First-principles data

When ordered Ta₀.₅Nb₀.₅Pt₂Al₅ (Cmmm, orthorhombic) is calculated with r2SCAN+rVV10+SOC (remark: doubtful: the cells may differ in a second way, such as a distortion that only some of them made, so their differences needn't come from the stated change), the formation energy referenced to the I4/mmm phases of NbPt₂Al₅ and TaPt₂Al₅ is 6.255 meV atom⁻¹.